Simulation summary

- monoclinic O₂Zr, C-F pair (C_O–F_O), charge -1, on the O site with 4 Zr at 2.15 to 2.27 Å and the O site with 3 Zr at 2.05 to 2.16 Å, atom: Zr with 5 O at 2.08 to 2.29 Å, 1 C at 2.12 Å and 1 F at 2.35 Å, 2.1 Å from the defect: PBEsol ΔSCF on r2SCAN geometries (remark: such values missed their lab check, which had only other elements) Zr 3d core-level shift relative to the perfect crystal -1.06 eV